{"compound": "bare Cu(111) versus amorphous Al2O3 with 7.2 OH per nm²", "system": "initial uptake of HfCl4 after the inhibitor acetic acid (100 Pa; a full layer wherever it stays), precursor at 10 Pa", "method": "transition-state theory on optB88-vdW//r2SCAN+rVV10 (no better than guessing on published processes)", "remark": "r2SCAN+rVV10 missed its lab check on sticking probabilities; first steps on ideal surfaces, not a film's selectivity; one patch of a glass that a learned potential made; the slab has a lower form; this approach missed its lab check on selectivity; uptake on Al2O3 is rough; uptake on Cu(111) is rough", "log10 of the uptake rate on Cu(111) over that on Al2O3 (150 °C)": 0.0}